DFT results

Task: estimate the RPA result for rock-salt CaO (Fm-3m) (on the r2SCAN structure).
Answer: cohesive energy 5.24 eV per atom
When it is measured, the cohesive energy is 5.46 eV per atom (atomization enthalpy at 298 K, from measured heats, thermochemical cycle).

Task: estimate the B3LYP result for Fe2(SeO3)3 (P6_3/m, hexagonal).
Answer: spin moment of Fe 3.93 μB